Computed values

According to rVV10, CaMgK2I6 (Pm) has a hole mass (harmonic mean over directions) of 1.073 m_e, a shear modulus (Hill average) of 5.75 GPa, a Young's modulus (Hill average) of 15.55 GPa, a Poisson's ratio (Hill average) of 0.352 and a longitudinal speed of sound in a polycrystal of 2.567 km/s.

According to hybrid DFT (HSE06), CsRhSe2 (P-3m1) (remark: doubtful) has a hole mass (harmonic mean over directions) of 1.404 m_e.

At the LDA (VWN) level, RbNaIn2Br4 (P2/m) (remark: doubtful) shows a hole mass (harmonic mean over directions) of 1.213 m_e.

At the DFT (r2SCAN) level, SnC5Si2 (I-4) shows a hole mass (harmonic mean over directions) of 0.430 m_e.

According to HISS, AuCdAlTe3 (Cm) (remark: doubtful) has a hole mass (harmonic mean over directions) of 0.226 m_e.

According to DFT (LDA), BVO4 (I4_1/amd) has a hole mass (harmonic mean over directions) of 1.852 m_e, a shear modulus (Hill average) of 186.8 GPa, a Young's modulus (Hill average) of 463.4 GPa, an elastic constant C11 of 575.5 GPa and an elastic constant C12 of 70.98 GPa.

At the DFT (r2SCAN) level, Ag2RaSiS4 (I-42m) shows a hole mass (harmonic mean over directions) of 0.584 m_e.

According to PBEsol+U, LiVSe3 (Cm) has a hole mass (harmonic mean over directions) of 1.265 m_e.

At the DFT (r2SCAN) level, RaSrBr4 (R-3m) shows a hole mass (harmonic mean over directions) of 1.118 m_e.

According to DFT (PBEsol), Ca2SnS3 (P-3m1) has a hole mass (harmonic mean over directions) of 0.406 m_e, a shear modulus (Hill average) of 36.69 GPa, a Young's modulus (Hill average) of 91.75 GPa, an elastic constant C11 of 104.2 GPa and an elastic constant C12 of 31.73 GPa.

At the EV93 level, GaAsSe4 (P-42c) (remark: doubtful) shows a hole mass (harmonic mean over directions) of 0.967 m_e.

At the DFT (r2SCAN) level, Sn2PbS2I2 (C2/m) shows a hole mass (harmonic mean over directions) of 0.421 m_e, a highest zone-centre vibration of the computed cell of 254.4 cm⁻¹ and an energy of mixing from Pb3S2I2 and Sn3S2I2 in the C2/m structure of -8.854 meV/atom.

According to optB86b-vdW, ScGeSbS4 (R3m) has a hole mass (harmonic mean over directions) of 0.871 m_e.

According to HLE17, Fr3OI (P6_3/mmc) (remark: doubtful) has a hole mass (harmonic mean over directions) of 4.033 m_e.

According to DFT (r2SCAN), Ba2Ca2SiGeSe8 (Pm) has a hole mass (harmonic mean over directions) of 0.617 m_e.

According to HSE06+D3(BJ), GeZr4S3Se7 (P3m1) (remark: doubtful: the gap is so narrow that the bands may be inverted) has a hole mass (harmonic mean over directions) of 0.278 m_e.

According to r2SCAN+D3(BJ), LiBa4AgC2O10 (I-42m) (remark: doubtful) has a hole mass (harmonic mean over directions) of 1.985 m_e.

According to AM05, Pb3S2BrCl (Cm) has a hole mass (harmonic mean over directions) of 0.377 m_e.

At the DFT (PBEsol) level, Ba2AgAuO4 (C2/m) shows a hole mass (harmonic mean over directions) of 1.303 m_e, a shear modulus (Hill average) of 26.09 GPa, a Young's modulus (Hill average) of 70.65 GPa, a highest zone-centre vibration of the computed cell of 557.8 cm⁻¹, a Poisson's ratio (Hill average) of 0.354 and a longitudinal speed of sound in a polycrystal of 3.888 km/s.

At the BEEF-vdW level, Mg2CuGaSe4 (I-42m) shows a hole mass (harmonic mean over directions) of 0.551 m_e.

According to N12, YCuOSe (P4/nmm) has a hole mass (harmonic mean over directions) of 0.547 m_e, a shear modulus (Hill average) of 43.51 GPa, a Young's modulus (Hill average) of 111.8 GPa, an elastic constant C11 of 183.6 GPa and an elastic constant C12 of 56.28 GPa.

According to rVV10, MgNb2O2F8 (C2/m) (remark: doubtful) has a hole mass (harmonic mean over directions) of 5.780 m_e.

According to DFT (r2SCAN), Sr2CaZr3N6 (C2/m) has a hole mass (harmonic mean over directions) of 0.426 m_e, a highest zone-centre vibration of the computed cell of 606.3 cm⁻¹ and an energy of mixing from CaZrN2 and SrZrN2 in the R-3m structure of 13.34 meV/atom.

According to AK13, Rb2Sb2STe3 (P1) (remark: doubtful) has a hole mass (harmonic mean over directions) of 2.376 m_e.